r²SCAN+rVV10 run on TiNb2 (Fmmm) finished: bulk modulus = 152 GPa
r²SCAN+D4 run on Nb3TeI7 (P6_3mc) finished: bulk modulus = 25 GPa
r2SCAN run on Ba2Ca2Zn3As3F5 (R-3m) finished: bulk modulus = 64 GPa
r2SCAN run on Mg5In6 (C2/m) finished: bulk modulus = 45 GPa
r2SCAN run on MgBe2Sc2Ti2O10 (P21/c) finished: bulk modulus = 192 GPa
r2SCAN run on KNaCa2W2Re2O16 (P2) finished: bulk modulus = 49 GPa
r2SCAN run on V7Fe17Ga4Al4 (I4mm) finished: bulk modulus = 131 GPa
r2SCAN run on GaAl4Sb4As (I-4) finished: bulk modulus = 59 GPa
r²SCAN+D4 run on ZrSe2 (R-3m) finished: bulk modulus = 29 GPa
r2SCAN run on PbSb (P63/mmc) finished: bulk modulus = 47 GPa
r²SCAN+rVV10 run on Ru2TiGe (P4/mmm) finished: bulk modulus = 241 GPa
r²SCAN+U run on TiGeVO6 (P4_2nm) finished: bulk modulus = 232 GPa
r2SCAN run on Fe3Co9Si4 (I4/mmm) finished: bulk modulus = 238 GPa
r²SCAN+D4 run on Pt5Te6 (P-31c) finished: bulk modulus = 107 GPa
r²SCAN+rVV10 run on Au3Sn2Si3P6 (I-43m) finished: bulk modulus = 97 GPa
r2SCAN run on MgHf3CN3 (Pm-3m) finished: bulk modulus = 249 GPa
r2SCAN run on Ba2SrOs3Ir3B6 (F222) finished: bulk modulus = 167 GPa
r2SCAN run on TlCu4TeSe2 (P4/mmm) finished: bulk modulus = 50 GPa
r2SCAN run on Nd6WO12 (R-3) finished: bulk modulus = 142 GPa
LDA run on OsCu5AgBe3 (P4mm) finished: bulk modulus = 183 GPa
r2SCAN run on MnCo4 (R-3m) finished: bulk modulus = 184 GPa
r2SCAN run on TiNbRu2 (Fm-3m) finished: bulk modulus = 240 GPa
r2SCAN run on Ba2CePtO6 (Fm-3m) finished: bulk modulus = 153 GPa
r2SCAN run on CuAsTe (Pnma) finished: bulk modulus = 60 GPa
PBEsol run on Mg5Al16O3 (I4/mmm) finished: bulk modulus = 79 GPa
r2SCAN run on Mn2NiGa2B2 (P2/m) finished: bulk modulus = 143 GPa
r2SCAN run on Li2Ca3NiO6 (C2/m) finished: bulk modulus = 108 GPa
r2SCAN run on ScZrCu2 (Fm-3m) finished: bulk modulus = 111 GPa
r2SCAN run on BiMg2O4 (Fd-3m) finished: bulk modulus = 134 GPa
r²SCAN+U run on RbCrTiV2O8 (Cm) finished: bulk modulus = 154 GPa
r2SCAN run on Fe2CoAs2P4 (Pbca) finished: bulk modulus = 168 GPa
r2SCAN run on Cs2Sn2S3 (I213) finished: bulk modulus = 12 GPa